We ran DFT (PBEsol) on In5AlSb6 in Pmm2 and found that its formation energy per atom is -0.08 eV per atom.

When Zr<sub>4</sub>SSe<sub>7</sub> in #156 is calculated with optB86b-vdW (remark: doubtful: it includes the strain energy of another functional's geometry), the formation energy per atom is -1.41 eV per atom.

We ran DFT (r2SCAN) on MgZrCd in P4/nmm and found that its formation energy per atom is -0.12 eV per atom.

We ran DFT (r2SCAN) on BiGaO3 in Cm and found that its formation energy per atom is -1.67 eV per atom.

When Zn8S6TeSe in Pm is calculated with DFT (r2SCAN), the formation energy per atom is -0.90 eV per atom.

When Cd<sub>5</sub>HgS<sub>6</sub> in #156 is calculated with hybrid DFT (HSE06) (remark: doubtful: it includes the strain energy of another functional's geometry), the formation energy per atom is -0.70 eV per atom.

When ScAlN2 in P4/nmm is calculated with DFT (r2SCAN), the formation energy per atom is -1.74 eV per atom.

When Cs<sub>3</sub>La<sub>3</sub>S<sub>3</sub>Te<sub>2</sub>Se in #8 is calculated with SevenNet-0 (machine-learned potential), the formation energy per atom is -1.76 eV per atom.